r2SCAN run on LaWN3 (space group R3c) finished: magnetization M = 0.0 Bohr magnetons per atom
r2SCAN run on RbScO2 (space group P63/mmc) finished: magnetization M = 0.0 Bohr magnetons per atom
r2SCAN run on InGa2N3 (space group Cmc21) finished: magnetization M = 0.0 Bohr magnetons per atom
r2SCAN run on Cu2GaAlSe4 (space group I-4) finished: magnetization M = 0.0 Bohr magnetons per atom
r2SCAN run on La2Rh (space group R-3m) (remark: the magnetic order is undecided) finished: magnetization M = 0.1 Bohr magnetons per atom
r2SCAN run on Ti8W7 (space group P42/mnm) finished: magnetization M = 0.0 Bohr magnetons per atom
r2SCAN run on Ba2HgIn3 (space group Cm) finished: magnetization M = 0.0 Bohr magnetons per atom
r2SCAN run on Hf2ZrC3 (space group P-3m1) finished: magnetization M = 0.0 Bohr magnetons per atom